DFT results

Q: What does GGA-PBEsol give for Mn3 Si2 V3 (#224) (remark: doubtful)?
A: The DOS near EF (about ±0.4 eV) is 1.221 states/eV per atom, the spin polarisation of the electronic states near the Fermi level is 17.76 % and the highest spin moment of any atom is 1.256 μB.